First-principles data

formula & symmetry & system & method & remark & work function Φ [eV] & measured \\
\hline
AlB2-type VB2 & P6/mmm & (10-11) surface, 3.9 Å film & PBEsol & - & 4.9 & VB2 (P6/mmm): work function = 4.03 eV (298 K) \\
MnAl2 & Fddd & (010) surface, 5.9 Å film & PBEsol & - & 4.7 & - \\
Hf$_2$PdSi$_2$(100) surface & No. 12 & t$_{film}$ = 13.4 Å & PBEsol & - & 4.2 & - \\
Ti2Bi & I4/mmm & (100) surface, 4.1 Å film & r2SCAN+SOC & doubtful: the cells may differ in a second way, such as a distortion that only some of them made, so their differences needn't come from the stated change & 3.8 & - \\
TiTa$_2$(110) surface & No. 139 & t$_{film}$ = 7.0 Å & r2SCAN+SOC & - & 4.8 & - \\
Ni$_2$InSn$_2$ & - & (100) film, ~9 Å slab cut parallel to {100} of the tetragonal parent structure, with Bi occupying the outermost Sn sites & v2-sregTM & - & 4.1 & - \\
Mg$_2$TaPt$_3$(101) surface & No. 123 & t$_{film}$ = 11.1 Å & HISS & - & 4.2 & - \\
Ta$_6$Cr$_5$Mn(001) surface & No. 71 & t$_{film}$ = 13.0 Å & PBEsol & - & 4.8 & - \\
Au$_2$SnBi(11-20) surface & No. 187 & t$_{film}$ = 8.9 Å & BLYP & - & 4.1 & - \\
L12 Fe$_3$Ni(111) surface & - & t$_{film}$ = 8.0 Å & PBEsol & - & 5.1 & - \\
HfNb2Si2 & P4/mbm & (101) surface, 10.8 Å film & r2SCAN+SOC & - & 3.7 & - \\
Ce$_2$Si$_7$(110) surface & No. 65 & t$_{film}$ = 11.4 Å & PBEsol & - & 4.3 & - \\
V$_3$W$_2$Mo$_3$(010) surface & No. 71 & t$_{film}$ = 4.4 Å & r2SCAN & - & 4.6 & - \\
Ni$_3$Si$_4$(11-20) surface & No. 166 & t$_{film}$ = 3.6 Å & HSE06 & - & 4.7 & - \\
Sc$_3$Ir$_2$In$_3$(10-10) surface & No. 189 & t$_{film}$ = 6.4 Å & BEEF-vdW & - & 3.9 & - \\
Pd$_8$AuIn$_2$(001) surface & No. 12 & t$_{film}$ = 12.1 Å & vdW-DF-cx & - & 4.4 & - \\